Simulation summary

Q: What does r²SCAN give for rhombohedral silver chromium disulfide [R3m, No. 160] ([0001] axis strained uniaxially by -2%)?
A: The net magnetization is 0.8 μB per atom.